Y-substituted polar orthorhombic Hf₀.₅Zr₀.₅O₂ with Y on 12.5% of cation sites and 3.12% of the O sites vacant to compensate it ((001) film at +2% biaxial strain, one quasi-random Hf14Zr14Y4O62 cell) was studied in r2SCAN+rVV10, where its mean polar displacement of the anions from their fluorite sites equals 0.229 Å. Y-substituted polar orthorhombic HfO₂ with Y on 12.5% of cation sites and 3.12% of the O sites vacant to compensate it ((001) film at 0% biaxial strain, one quasi-random Hf28Y4O62 cell) was studied in r2SCAN+rVV10, where its mean polar displacement of the anions from their fluorite sites equals 0.242 Å. Sr-substituted polar orthorhombic Hf₀.₂₅Zr₀.₇₅O₂ with Sr on 3.12% of cation sites and 1.56% of the O sites vacant to compensate it (stress-free, one quasi-random Zr24Hf7SrO63 cell) was studied in r2SCAN+rVV10, where its mean polar displacement of the anions from their fluorite sites equals 0.282 Å.